Calculated properties

tantalum oxide Ta2O5 [Pmm2], +2% (001) biaxial strain by DFT (PBE) => cell parameter a 3.943 Å, lattice parameter b 7.565 Å, c lattice constant 6.163 Å, ρ 7.982 g cm⁻³, ⟨dNN⟩ 1.964 Å, minimum distance from O to its nearest neighbors 1.929 Å [measured: unstrained Ta2O5 (phase not stated): density 8.2 g/cm³ (given as specific gravity)]